DFT results

Q: What does r²SCAN give for silicon solute at the Σ11[1-10](332) symmetrical tilt grain boundary in face-centered cubic copper (substituting for Cu 2.4 Å from the boundary plane, one solute atom per 1.20 nm²) (remark: this method missed its lab check)?
A: The solute binding energy relative to a substitutional site in bulk Cu, negative if bound is -0.15 eV.

Q: What does HSE give for N_O-H complex near the a-Al2O3/a-InGaZnO4 interface (2.7 Å into the amorphous InGaZnO4 from interface 2) (remark: one site in one model; the defect moves or rebonds away from this site; an unsure charge correction; the passivant doesn't stay bonded at the defect; a nearby site is lower; a lower state of another sort isn't counted; includes a wider rearrangement of the stack; not checked against measurements)?
A: The E_b(H) at constant q = +5 (vs. free H atom, E_b > 0 means bound) is 3.21 eV, the dissociation energy for release of a free H atom, E_F = E_VBM of a-InGaZnO4 is 4.93 eV and the binding energy E_b referenced to an isolated H atom, positive for a bound state, for the Fermi level at the middle of the amorphous InGaZnO4 band gap is 3.62 eV.